DFT results

## clean, distorted cubic TaN(100) surface, surface Ta atom (bonded to 5 N, and to O of the adsorbate; 0.7 Å below the adsorbate-free surface's top heavy atom; one of 2 alike) beside intact adsorbed Mo(CO)6, adsorbate coverage of 0.65 per nm²
PBEsol ΔSCF on r2SCAN+rVV10 geometries results
remark: its lab check passed, but had no case like this; the thin slab distorts; the surface is metastable, as it has a lower form; the slab is probably too thin, so it may be 0.4 eV off
core-level Ta 4f7/2 binding-energy shift (relative to the substrate's own line): 0.02 eV